Computed values

With r²SCAN+U, we obtain for TlLa2FeO6 (P21/c) a maximum local spin magnetic moment μ_spin within a sphere of 3.98 μ_B and a ΔE (lowest non-altermagnetic order minus lowest altermagnetic order) of -2.2 meV per magnetic atom.

Calculations on α-CrPO4 with r²SCAN+U yield a maximum local spin magnetic moment μ_spin within a sphere of 2.44 μ_B and a ΔE (lowest non-altermagnetic order minus lowest altermagnetic order) of -2.6 meV per magnetic atom. In the lab, CrPO4 (β, CrVO4 type, Cmcm) shows an ordered moment of 2.5 μB (for Cr, neutron diffraction).

With r2SCAN meta-GGA, we obtain for Ir2FeSi (P4/mmm) a maximum local spin magnetic moment μ_spin within a sphere of 3.33 μ_B.

Calculations on Ti4FeSb2 (I4/mcm) with r2SCAN meta-GGA yield a maximum local spin magnetic moment μ_spin within a sphere of 1.75 μ_B.

With r²SCAN+U+rVV10, we obtain for PbMnI4 (C2/m) a maximum local spin magnetic moment μ_spin within a sphere of 4.65 μ_B.

With r2SCAN meta-GGA, we obtain for FrGd2F7 (Cmmm) a maximum local spin magnetic moment μ_spin within a sphere of 6.85 μ_B.

Calculations on TlRa2LaCu2O7 (Pmm2) with r²SCAN+U yield a maximum local spin magnetic moment μ_spin within a sphere of 0.57 μ_B and a ΔE (lowest non-altermagnetic order minus lowest altermagnetic order) of -162 meV per magnetic atom.

With r2SCAN meta-GGA, we obtain for Ag2NiVS4 (P-42m) a maximum local spin magnetic moment μ_spin within a sphere of 0.77 μ_B.

Calculations on Pb2LaUS6 (R3) with r²SCAN+rVV10 yield a maximum local spin magnetic moment μ_spin within a sphere of 1.20 μ_B.

With r2SCAN meta-GGA, we obtain for Ba5Sr4In4 (Cm) a maximum local spin magnetic moment μ_spin within a sphere of 0.13 μ_B.

Calculations on PbCoPaO5 (C2/c) with r²SCAN+U yield a maximum local spin magnetic moment μ_spin within a sphere of 2.86 μ_B.

With r2SCAN meta-GGA, we obtain for MnP2 (Pnnm) a maximum local spin magnetic moment μ_spin within a sphere of 1.68 μ_B and a ΔE (lowest non-altermagnetic order minus lowest altermagnetic order) of -44 meV per magnetic atom.

With r2SCAN meta-GGA, we obtain for V7Cr (I4/mmm) a maximum local spin magnetic moment μ_spin within a sphere of 0.53 μ_B.

With r2SCAN meta-GGA, we obtain for Sc3ZrFe (Pnma) a maximum local spin magnetic moment μ_spin within a sphere of 1.19 μ_B, an average spin splitting in the highest 1 eV of occupied states of 0.024 eV, an average spin splitting in the lowest 1 eV of unoccupied states of 0.031 eV, a largest transport spin polarization of 13 % and a ΔE (lowest non-altermagnetic order minus lowest altermagnetic order) of 4.4 meV per magnetic atom.

Calculations on ZrCo4P2 (P42/mnm) with r2SCAN meta-GGA yield a maximum local spin magnetic moment μ_spin within a sphere of 1.18 μ_B, an average spin splitting in the highest 1 eV of occupied states of 0.026 eV, an average spin splitting in the lowest 1 eV of unoccupied states of 0.027 eV, a largest transport spin polarization of 0.0 % and a ΔE (lowest non-altermagnetic order minus lowest altermagnetic order) of 0.8 meV per magnetic atom.

Calculations on Ba2Mn2S5 (P4/mmm) with r2SCAN meta-GGA yield a maximum local spin magnetic moment μ_spin within a sphere of 3.73 μ_B.